Calculated properties

At the GGA-PBEsol level, Bi2MgO6 (C2/m) shows a volume of 14.2 Å³ per atom.
According to PET-OMat-S+D3(BJ) (machine-learned potential), MoN2 (P63/mmc) (under an applied pressure of 20 GPa) has a volume of 8.9 Å³ per atom.